compound	system	functional	remark	segregation energy from the seventh atomic layer to the third atomic layer (a fourfold site) (negative if favourable) [eV]	segregation energy from the seventh atomic layer to the third atomic layer (a threefold site next to one anion) (negative if favourable) [eV]
clean GaAs(001) β2(2×4)	neutral Se atom on As's site, lateral cell area of 2.55 nm²	rev-vdW-DF2//r2SCAN+rVV10	r2SCAN+rVV10 missed its lab check; includes a rearrangement of the surface; the reference has a trapped carrier, so it depends on that one's depth	-0.32	-0.65